DFT results

| crystal | case | method | remark | result |
|---|---|---|---|---|
| (0001)-oriented wurtzite-phase ZnO, surface-hydroxylated to 5.6 bridging OH groups/nm² | surface Zn atom (bonded to 4 O; 1.3 Å below the adsorbate-free surface's top heavy atom; Zn-O 1.98 to 2.10 Å) beside the adsorbed product of the step OH* + AcOH → OAc* + H2O, coverage = 0.92/nm2 | HSE06 ΔSCF on r²SCAN+rVV10 geometries | the slab has an unscreened polarization field; the slab's own field lowers the top's lines by roughly 0.2 eV against the substrate's; its calibration, in a metal, may not carry over; the product may have lower forms | BE(Zn 2p3/2) relative to E_vac of the surface prior to adsorption (single-line experimental calibration) 1024.90 eV |
| pristine Co(0001) | Zn atom (bonded to 3 Co of the surface) of the adsorbed product of the step ZnEt* → Zn* + Et* (earlier: ZnEt2 dissociates at its bond to Et), coverage = 1.19/nm2 | PBEsol ΔSCF on r²SCAN+rVV10 geometries | its lab check passed, but had no case like this; its calibration, in a metal, may not carry over; the product may have lower forms | Zn 2p3/2 binding energy (referenced to the Fermi level, calibrated to one measured line) 1021.28 eV |